First-principles data

hexagonal KICl2(11-20) slab (space group #194), 7.5 Å film by hybrid DFT (HSE06) => computed electronic band gap 3.27 eV